First-principles data

FeIr6Al (P4/mmm), spins up-up-down by SOGGA -> DOS near EF (about ±0.4 eV) 0.949 states/eV per atom, spin polarisation in the vicinity of the Fermi level 5.45 %, largest atomic spin magnetic moment 2.250 μ_B
CdHg3MgTe5 (R3m) by DFT (r2SCAN) -> D_calc 6.506 g/cc, mean nearest-neighbour distance 2.830 Å, cell parameter a 4.638 Å, unit cell dimension c 56.58 Å, average Mg-site bond length (4 nearest neighbors) 2.808 Å
BeCdHgSe3 (P3m1), +1% biaxial strain in the (0001) plane, other dimensions held by DFT-PBEsol -> elastic strain energy 1.539 meV atom⁻¹, average in-plane normal stress (+ tensile, − compressive) 1.105 GPa
Ca2BiSbO6 (R-3) by MACE-MPA-0 (machine-learned potential) -> enthalpy of formation -2.22 eV/atom
MnRu4CuGa2 (P4/mmm) by DFT-PBEsol (remark: doubtful) -> magnetocrystalline anisotropy energy (positive for an easy axis) 0.035 meV atom⁻¹, E_MCA/V (easy axis positive) 0.427 MJ/m³
Cd3Sn2Se2Te3 (C2/m) by hybrid DFT (HSE06) -> enthalpy of formation -0.41 eV/atom
SnGeS4, free-standing 2D crystal by DFT (r2SCAN) -> mean nearest-neighbour distance 2.453 Å, height difference Δz between the highest and lowest atoms 2.877 Å, cell parameter a 3.544 Å, cell length b 6.155 Å, average S-site bond length (3 nearest neighbors) 2.494 Å
Fe2P2O7 (iron(II) diphosphate) (C2/m), +0.5% uniaxial strain along [010] by TPSS -> magnetic moment 0.73 μ_B/atom
C22H12S4 (P-1), at 4 GPa by SCC-DFTB+LJ (tight binding) -> theoretical direct band gap 1.620 eV
K2O (potassium monoxide) (P4_2/mnm) by hybrid DFT (HSE06) (remark: doubtful: it includes the strain energy of another functional's geometry) -> enthalpy of formation -0.95 eV/atom; vs measured: K2O (antifluorite, Fm-3m): formation enthalpy = -363.2 kJ/mol (298 K)
rhombohedral barium bismuth oxide, -1% uniaxial strain along [0001] by DFT-PBEsol -> elastic strain energy 0.706 meV atom⁻¹, uniaxial stress (tension positive) -1.246 GPa, DOS near EF (about ±0.2 eV) 0.091 states/eV per atom
C26H10F4S4 (P2_1/c), at 2 GPa by rev-vdW-DF2 (remark: doubtful: the cell isn't fully relaxed) -> directionally averaged hole effective mass (harmonic mean) 3.808 mₑ